Calculated properties

We ran r2SCAN with semicore states on an O atom (bonded to 3 In at 2.05 to 2.09 Å) in amorphous indium gallium zinc oxide with an atomic ratio of In:Ga:Zn = 3:1:1 (defect-free quenched configuration #5) (remark: such values missed their lab check; a learned potential made the glass) and found that its ¹⁷O NMR quadrupolar coupling parameter C_Q is 4.86 MHz.

We ran r2SCAN+rVV10 on a freestanding HfO₂ membrane with (001) faces and 6 cation layers, derived from the polar oIII polymorph (Pca2_1) (polar axis ∥ c, 1×2 cell (52 Å²), F⁻ added on the (+) face and O→F substitution on the (−) face, 1 each per cell) (remark: not checked against measurements; the k-mesh can miss a band edge) and found that its E_ea (negatively polarised face) is 3.48 eV and its theoretical electronic band gap (counting any surface states) is 4.31 eV.